{"formula": "K₂TaNbO₆", "sg": "I4mm, tetragonal", "xc": "HSE06", "remark": "doubtful: it includes the strain energy of another functional's geometry", "energy of mixing ΔE_mix (reference states: KNbO₃ and KTaO₃, both in space group P4mm) [meV/atom]": 2.952}